Calculated properties

Q: What does r²SCAN give for Si: the Si(001) surface with 1 Cl and 2 H added, structure 3ee39a?
A: The energy from the start is -1.49 eV.